DFT results

formula	symmetry	system	theory	result
strontium copper indium oxide Sr2Cu3InO7	Pmmm, #47	8 GPa	PET-MAD-S 1.6 (machine-learned potential)	volume 11.6 Å³ per atom
barium calcium tungsten selenide Ba2CaWSe6	I4/m, #87	-	PET-MAD-S 1.6 (machine-learned potential)	elastic constant C44 4.33 GPa; Poisson's ratio (Hill average) 0.384